DFT results

Hf5Zr3N8 (P2/m) ((001) plane strained biaxially by -0.75%) was studied in r²SCAN, where its maximum distance from Hf to its first-shell neighbors equals 2.266 angstrom and its lattice strain perpendicular to the (001) planes equals 0.629 %.
Within GGA-PBEsol, monoclinic HfO2 (P21/c) ((001) plane strained biaxially by -0.75%) is found to have a maximum distance from Hf to its first-shell neighbors of 2.224 angstrom and a lattice strain perpendicular to the (001) planes of 0.713 %.
Within r²SCAN, AlWTiHf2N5 (Imm2) is found to have a maximum distance from Hf to its first-shell neighbors of 2.304 angstrom.